DFT results

1. ZrSiO4 in I41/amd, vacancy of O next to interstitial H, charge -3, C1 symmetry: HSE06 at r2SCAN's lattice hydrogen–silicon bond distance in the defect center 1.784 angstrom